DFT results

formula & space group & case & method & remark & surface formation energy [J/m2] \\
\hline
V$_5$Ru$_2$(100) surface & C2/m & 4.6 Å thin film & PET-MAD-S 1.6 (machine-learned potential) & - & 3.3 \\
Hf$_2$NbWC$_4$(010) surface & C2/m & 7.9 Å thin film & r2SCAN & - & 3.3 \\
La$_2$Rh$_2$Au(110) surface & Cmmm & 3.8 Å thin film & WC & doubtful: it includes the strain energy of another functional's geometry & 1.3 \\
ZrV$_2$B$_2$(100) surface & I4/mmm & 10.2 Å thin film & PBEsol & - & 3.3 \\
Na$_2$TlPO$_4$(100) surface & I$\bar{4}$2m & 11.2 Å thin film & HSE06 & - & 0.5 \\
La$_2$Cu$_2$O$_5$(100) surface & Pbam & 8.1 Å thin film & HSE03 & doubtful: it includes the strain energy of another functional's geometry & 1.4 \\
copper germanate(010) surface & P2$_1$/c & 6.8 Å thin film & r2SCAN & - & 1.1 \\
NbW4Mo & P3m1 & (11-20) surface, 4.5 Å film & r2SCAN & - & 3.2 \\
Tl$_2$ReCl$_6$(111) surface & Fm$\bar{3}$m & 16.9 Å thin film & r2SCAN & not the ground state & 0.1 \\
CoAlF₆(101̄0) & R3̄ & 7.2 Å thick film & PET-OMat-S (machine-learned potential) & - & 0.5 \\
La3Rh2PtSn3 & P-62m & (10-10) surface, 12.9 Å film & r2SCAN & - & 1.1 \\
ordered Mg$_{0.4}$Cd$_{0.2}$Zn$_{0.4}$S(100) surface & I$\bar{4}$m2 & 5.9 Å thin film & AM05 & doubtful: it includes the strain energy of another functional's geometry & 0.6 \\
α-hafnium(0001) surface & - & 12.5 Å thin film & rSCAN & doubtful: it includes the strain energy of another functional's geometry & 1.9 \\
TiMoAl$_2$(010) surface & Imm2 & 8.4 Å thin film & HSE03 & doubtful: it includes the strain energy of another functional's geometry & 2.0 \\
MgSc$_2$Hf(110) surface & P4/mmm & 6.8 Å thin film & PBEsol & - & 1.3 \\
RbCrSe2 & P-3m1 & (11-20) surface, 5.7 Å film & PBEsol & - & 0.5 \\
MnAu$_2$Ga(110) surface & Fm$\bar{3}$m & 6.7 Å thin film & HSE06 & doubtful: it includes the strain energy of another functional's geometry & 0.7 \\
Ga3AlP2Sb2 & R3m & (11-20) surface, 8.2 Å film & BEEF-vdW & doubtful: it includes the strain energy of another functional's geometry & 0.5 \\
Ga$_3$PAs$_2$(110) surface & C222$_1$ & 15.9 Å thin film & PBEsol & - & 1.0 \\
ordered Cd$_{0.5}$Zn$_{0.5}$O(110) surface & Cmc2$_1$ & 9.1 Å thin film & PBEsol & doubtful: the cells may differ in a second way, such as a distortion that only some of them made, so their differences needn't come from the stated change & 0.9 \\
Pt$_2$SnBi(11$\bar{2}$0) surface & P$\bar{6}$m2 & 6.4 Å thin film & r2SCAN & - & 0.9 \\
Ti$_5$CuAl$_4$(101) surface & P4/mmm & 8.3 Å thin film & PBEsol & - & 2.2 \\
Hf$_4$VC$_5$(110) surface & I4/mmm & 9.1 Å thin film & r2SCAN & - & 1.6 \\
La$_2$PdAgGe$_2$(11$\bar{2}$0) surface & P$\bar{6}$m2 & 8.8 Å thin film & SevenNet-l3i5 (machine-learned potential) & - & 1.0 \\
Ag$_2$Cu$_3$(001) surface & I4/mmm & 8.7 Å thin film & EAM (force field) & - & 1.0 \\
Fe$_2$Sb$_3$(10$\bar{1}$1) surface & R$\bar{3}$c & 10.4 Å thin film & r2SCAN & doubtful: it includes the strain energy of another functional's geometry & 0.9 \\
Mn$_4$FePtNi$_4$(110) surface & P4/m & 14.1 Å thin film & PET-OMat-S (machine-learned potential) & - & 1.9 \\
FeRh$_5$Ga$_4$(110) surface & P4/mmm & 4.2 Å thin film & AM05 & doubtful: it includes the strain energy of another functional's geometry & 1.9 \\
V$_5$Pd(100) surface & C2/m & 8.9 Å thin film & SevenNet-l3i5 (machine-learned potential) & - & 2.9 \\
Sn3SeTe2 & P-3m1 & (11-20) surface, 6.5 Å film & PBEsol & - & 0.5 \\
μ-Ta$_7$Ni$_6$(10$\bar{1}$1) surface & - & 8.3 Å thin film & MACE-MPA-0 (machine-learned potential) & - & 2.7 \\
Ti$_6$Ta$_2$Mo(11$\bar{2}$0) surface & P$\bar{3}$ & 11.8 Å thin film & HSE06 & doubtful: it includes the strain energy of another functional's geometry & 2.4 \\